Calculated properties

Compound  Symmetry  System  Theory  Remark  Result
MgCdHgTe3  P3m1  Sb substituting for Te (next to 4 Mg), 1 in 24  PBE+D3  doubtful: the moment doesn't fit the electron count, so bands are partly filled on this k-mesh  net spin magnetization integrated over the cell 0.545 Bohr magnetons; maximum spin magnetic moment on a single atom 0.121 Bohr magnetons
CsCl-type TlI  #221  neutral interstitial I, simulation box of 32 atoms  r2SCAN  doubtful  net spin magnetization integrated over the cell 1.001 Bohr magnetons; maximum spin magnetic moment on a single atom 0.254 Bohr magnetons
MgSb₂O₆  #136  neutral Mg vacancy defect, simulation box of 36 atoms  PBE  doubtful: the moment doesn't fit the electron count, so bands are partly filled on this k-mesh  net spin magnetization integrated over the cell 1.047 Bohr magnetons; maximum spin magnetic moment on a single atom 0.338 Bohr magnetons
MgTe  #139  substitutional Sb on the Mg site, 12.5% Sb doping, +1.5% biaxial strain in the (001) plane  PBEsol  doubtful  net spin magnetization integrated over the cell 0.092 Bohr magnetons; maximum spin magnetic moment on a single atom 0.017 Bohr magnetons
ordered Ga₀.₅Al₀.₅N  #156  substitutional O on the N site (next to 4 Al), doped with 25% oxygen  PBE  doubtful: the moment doesn't fit the electron count, so bands are partly filled on this k-mesh  net spin magnetization integrated over the cell 0.514 Bohr magnetons; maximum spin magnetic moment on a single atom 0.077 Bohr magnetons
AlGaY₃N₅  #8  neutral Y vacancy defect (site 3 of 3), simulation box of 30 atoms  PW91  doubtful: the moment doesn't fit the electron count, so bands are partly filled on this k-mesh  net spin magnetization integrated over the cell 1.984 Bohr magnetons; maximum spin magnetic moment on a single atom 0.150 Bohr magnetons
HfZrTi2O8  P2  neutral Cu interstitial, 36-atom cell  r2SCAN  doubtful  net spin magnetization integrated over the cell 0.926 Bohr magnetons
HfSiN₂O  #4  substitutional Bi on the Si site, 1 in every 6 substituted  PBEsol  -  net spin magnetization integrated over the cell 0.999 Bohr magnetons; maximum spin magnetic moment on a single atom 0.241 Bohr magnetons
ScAl3N4  Pm-3m  neutral Al vacancy, 32-atom cell  r2SCAN  doubtful: the moment doesn't fit the electron count, so bands are partly filled on this k-mesh  net spin magnetization integrated over the cell 1.354 Bohr magnetons; maximum spin magnetic moment on a single atom 0.125 Bohr magnetons
ordered WS₁.₅Se₀.₅  #156  neutral W on the S site (site 1 of 3), simulation box of 24 atoms  LDA  -  net spin magnetization integrated over the cell 1.977 Bohr magnetons; maximum spin magnetic moment on a single atom 1.103 Bohr magnetons
HfZrSnS6  P3m1  Bi substituting for Zr, 1 in 4  PBE+D3(BJ)  doubtful  net spin magnetization integrated over the cell 0.226 Bohr magnetons; maximum spin magnetic moment on a single atom 0.022 Bohr magnetons
SnO₂  #152  substitutional Ga on the Sn site, doped with 11.1% gallium  revTPSS  -  net spin magnetization integrated over the cell 1 Bohr magnetons; maximum spin magnetic moment on a single atom 0.203 Bohr magnetons